Simulation summary

According to HSE06 hybrid DFT, KInSn2 intermetallic (P2_12_12_1) has a calculated VBM–CBM gap of 0.59 eV. According to HSE06 hybrid DFT, MgSO4 (magnesium sulfate) (Cmcm) has a calculated VBM–CBM gap of 7.59 eV. According to HSE06 hybrid DFT, BiScS3 (bismuth scandium sulfide) (R3c) has a calculated VBM–CBM gap of 2.43 eV. According to HSEsol, CsGaI4 (cesium tetraiodogallate) (Pnma) has a calculated VBM–CBM gap of 3.30 eV. According to r²SCAN+U, Li2AlMoO4 (P4122) has a calculated VBM–CBM gap of 4.21 eV. At the HSE06 hybrid DFT level, CrVO4-type indium phosphate (Cmcm) shows a calculated VBM–CBM gap of 4.53 eV. In the lab, it shows a band gap of 4.5 eV (orthorhombic). At the HSE06 hybrid DFT level, NaAlSe2 (I4/mcm) shows a calculated VBM–CBM gap of 3.21 eV. At the HSE06 hybrid DFT level, Ba3Tb2O5Cl2 (I4/mmm) (remark: 4f levels left out) shows a calculated VBM–CBM gap of 4.93 eV. According to HSE06 hybrid DFT, Cs2ThI3Cl3 (P31m) has a calculated VBM–CBM gap of 4.84 eV. At the HSE06 hybrid DFT level, MgTiN2 (magnesium titanium nitride) (R-3m) shows a calculated VBM–CBM gap of 1.28 eV. At the DD-RSH-CAM with spin-orbit coupling level, Li4ZnP2 (lithium zinc phosphide) (R3m) shows a calculated VBM–CBM gap of 2.08 eV. According to DFT (PBE), RbMoN2 (rubidium molybdenum nitride) (R-3m) has a calculated VBM–CBM gap of 0.00 eV.